Computed values

Al$_{0.67}$Sc$_{0.33}$N:La (8.33 cat%), layered hexagonal structure with the layers fixed flat, epitaxially strained to the (0001) plane of the wurtzite phase at -1% biaxial strain, single Al$_{28}$Sc$_{16}$La$_{4}$N$_{48}$ SQS; r²SCAN+rVV10; effective coordination number of N 3.3; mean bond length of N 1.910 Å